Calculated properties

At the TASK level, Ni5AlSe2 (I4/mmm) (+2.25% biaxial strain in the (001) plane) shows a calculated energy gap of 0.00 eV. According to DFT (LDA), SrSbAsO6 (P312) (+1.5% shear strain between [1-100] and [0001]) has a calculated energy gap of 3.12 eV. At the MN15 level, tetragonal LiBa₄TaNb₂O₁₂ (No. 139) shows a calculated energy gap of 5.94 eV. At the DFT-HSE06 level, orthorhombic TaWMo₄RhIr (No. 25) shows a calculated energy gap of 0.00 eV. At the HSE03 level, hexagonal ZnAuSb (No. 186) shows a calculated energy gap of 0.00 eV. According to DFT-HSE06, trigonal MgHg₄S₅ (No. 156) has a calculated energy gap of 0.72 eV. According to DFT-r2SCAN, ZrTi3Si3Ge (Pm) has a calculated energy gap of 0.00 eV. At the SCAN level, tetragonal Mg₃PtAg₂ (No. 123) shows a calculated energy gap of 0.00 eV. According to DFT (LDA), orthorhombic MnFeGe (No. 59) (+2.4% equibiaxial strain in (001), other strain components zero) has a calculated energy gap of 0.00 eV. According to r2SCAN+D3(BJ)-ATM, thiourea (CH₄N₂S) phase VI (at 2 GPa) has a calculated energy gap of 3.43 eV. At the DFT-PBEsol level, monoclinic RbLiH₂Br₂Cl₂ (No. 5) (+2.4% [010] uniaxial strain) shows a calculated energy gap of 4.67 eV. According to DFT-r2SCAN, Cs2NaMnClF5 (I4mm) has a calculated energy gap of 1.34 eV. At the DFT-PBEsol level, triclinic ZnYAlSeTe₃ (No. 1) shows a calculated energy gap of 1.18 eV. According to HISS, tetragonal CHN (No. 107) (at 1.5 GPa) has a calculated energy gap of 8.80 eV. According to TM, Fe5CoNi (R3m) has a calculated energy gap of 0.00 eV. At the DFT-r2SCAN level, tetragonal CoNi₄ (No. 87) (shear strain of +1.5% between the [110] and [001] directions) shows a calculated energy gap of 0.00 eV. According to HSE06+D3(BJ), trigonal MoW₃Se₇Te (No. 156) has a calculated energy gap of 0.93 eV. At the DFT (LDA) level, alpha-TiCl₃ (at the lattice parameters of CrCl₃) shows a calculated energy gap of 0.00 eV. According to HISS, orthorhombic NbNiSi₃ (No. 65) (+1.6% [001] uniaxial strain) has a calculated energy gap of 0.00 eV. According to DFT-HSE06, orthorhombic HfZr₃Mo₂Si₄ (No. 38) (+1% equibiaxial strain in (001)) has a calculated energy gap of 0.00 eV. At the rev-vdW-DF2 level, As (R-3m) shows a calculated energy gap of 0.00 eV. Experimentally, As (amorphous) has a band gap of 1.18 eV (300 K). According to DFT-HSE06, hexagonal Ba₅Ga₆ (No. 187) (at the lattice parameters of Ba₅Al₆) has a calculated energy gap of 0.00 eV. At the WC level, Fe4PtPd (F-43m) (spins tetrahedral) shows a calculated energy gap of 0.00 eV. According to DFT-PBEsol, Li6UO6 (R-3m) (+1% biaxial strain in the (0001) plane) has a calculated energy gap of 2.20 eV.